HSE06 predicts that Te on P's site next to a vacancy of Ga in zinc-blende GaP (space group F-43m) (charge -1, spin 1/2, about Cs symmetry, nucleus: P with 3 Ga at 2.31 to 2.33 Å, 3.73 Å from the atom with the most spin, mean of 2 alike) (remark: the isotropic part lacks core polarization) has a ³¹P HFC Axx (principal value of smallest magnitude) of 49.7 MHz, a ³¹P A-tensor principal component of second-largest magnitude of 50.3 MHz and a ³¹P principal hyperfine coupling constant (largest in magnitude) of 81.8 MHz.